1. Nb3Pt8Ta (space group Immm, no. 71): r2SCAN meta-GGA mean distance from Nb to its 10 nearest neighbours 2.782 Å